{"formula": "Al₄SiO₈", "sg": "C2/m", "case": "cobalt on the aluminum site (CoAl), Wyckoff position 4i (0.24, 0, 0.64), at the chemical potential limit that most favours the defect", "xc": "r2SCAN with HSE06 band edges", "defect formation energy at the valence band maximum (q = +1) [eV]": -0.73, "defect formation energy at the valence band maximum (q = 0) [eV]": 0.41}
{"formula": "rhombohedral InSe (0001) with a cubic Si (111) overlayer", "xc": "r2SCAN+rVV10", "work of separation [J/m2]": 0.77, "interfacial dipole [eV]": -0.84}
{"formula": "Co₆MnHf₅", "sg": "Immm", "xc": "r2SCAN+SOC", "m_L(Mn) with spins along the c direction [μB]": 0.011, "m_orb(Mn) for M ∥ b [μB]": 0.007}
{"formula": "CoEuLaH₆", "sg": "F4̄3m", "xc": "r2SCAN+U", "spin-wave stiffness constant D [meV Å²]": 28, "exchange stiffness constant [pJ/m]": 1.0}